Simulation summary

Nb2Ta2AsP3 (Cm, monoclinic), neutral missing P atom (v_P) (site 3 of 3), 24-atom host supercell
functional: r²SCAN
mean radial shift ⟨Δr⟩ of the defect's first neighbours (negative if inward): 0.029 Å
largest displacement magnitude among host-lattice atoms: 0.072 Å